DFT results

compound & space group & functional & result \\
\hline
Ba2In7Sn & P-4m2 & r2SCAN & unscreened Drude plasma energy 4.59 eV; minimum principal-axis bare plasma energy ħω_p,min 1.89 eV; lowest volume plasmon energy E_p 10.51 eV; localized surface plasmon resonance quality factor −ε_1/ε_2 at 633 nm 0.11; fraction of incident sunlight absorbed by an opaque specimen 37 %; light transmittance τ_v of a 10 nm layer 18 % \\
Ti2CrPtN & P4/mmm & r2SCAN & unscreened Drude plasma energy 3.29 eV; lowest volume plasmon energy E_p 11.16 eV; fraction of incident sunlight absorbed by an opaque specimen 47 %; light transmittance τ_v of a 10 nm layer 22 %; average imaginary part of the interband relative permittivity (800–2500 nm) 26 \\
Ti5Mo4In & P4/mmm & r2SCAN & unscreened Drude plasma energy 5.11 eV; minimum principal-axis bare plasma energy ħω_p,min 2.70 eV; lowest volume plasmon energy E_p 11.10 eV; localized surface plasmon resonance quality factor −ε_1/ε_2 at 633 nm 0.04; fraction of incident sunlight absorbed by an opaque specimen 37 %; light transmittance τ_v of a 10 nm layer 23 % \\
BaMgGa2Al2 & P-3m1 & r2SCAN & unscreened Drude plasma energy 5.54 eV; minimum principal-axis bare plasma energy ħω_p,min 3.35 eV; lowest volume plasmon energy E_p 11.64 eV; localized surface plasmon resonance quality factor −ε_1/ε_2 at 633 nm 0.29; fraction of incident sunlight absorbed by an opaque specimen 36 %; light transmittance τ_v of a 10 nm layer 22 % \\